Computed values

With LAK on r2SCAN geometries, we obtain for an In atom (bonded to 5 O; to 6 O without the defect; 2.56 Å from the defect) at an O vacancy (charge +2; the missing O was bonded to 3 In and 1 Ga; nearest metals In at 2.4 Å, In at 2.6 Å, Ga at 2.7 Å, In at 3.0 Å and Zn at 3.6 Å) in amorphous InGaZnO4 with a low mass density of 4.75 g cm⁻³ (remark: such values missed their lab check, which had only other elements; a learned potential made the glass; the structure isn't a minimum in HSE06; includes a lasting rearrangement of the glass) a QCC C_Q for In-115 of 132 MHz.